With PBEsol+D3(BJ), we obtain for ordered Cd$_{0.75}$Hg$_{0.25}$F$_2$ (space group Pm) (remark: doubtful) a directionally averaged hole effective mass (harmonic mean) of 6.364 mₑ.

Calculations on ordered Mg$_{0.25}$Hg$_{0.25}$Zn$_{0.5}$S (space group R3m) with TASK yield a directionally averaged hole effective mass (harmonic mean) of 0.581 mₑ.

With DFT-PBEsol, we obtain for Cu2AlGaSTe3 (space group P1) a directionally averaged hole effective mass (harmonic mean) of 0.238 mₑ, a polycrystalline shear modulus in the Voigt-Reuss-Hill approximation of 27.90 GPa, a Hill Young's modulus E$_H$ of 72.91 GPa, a maximum phonon frequency at Γ (simulation cell) of 387.6 cm-1, an energy relative to the composition-weighted average of Cu$_2$Al$_2$STe$_3$ and Cu$_2$Ga$_2$STe$_3$ in their C2 forms of 0.420 meV/atom and a Poisson's ratio (Hill) of 0.307.

With DFT (LDA), we obtain for RbCrS$_2$ (space group R3m) a directionally averaged hole effective mass (harmonic mean) of 1.574 mₑ and a maximum local spin moment of 2.838 μ_B.